Simulation summary

Q: What does PBEsol on HSE06 geometries give for Ca on Zr's site next to F on O's site in monoclinic ZrO2 (P21/c) (charge 0, spin 1/2, on the O site with 3 Zr at a mean 2.09 Å, about C1 symmetry, nucleus: Zr with 7 O at 1.99 to 2.35 Å, 2.14 Å from the atom with the most spin) (remark: this charge is never the stable one; the isotropic part lacks core polarization)?
A: The ⁹¹Zr dipolar hyperfine term T (A∥ = a_iso + 2T) is -2.65 MHz.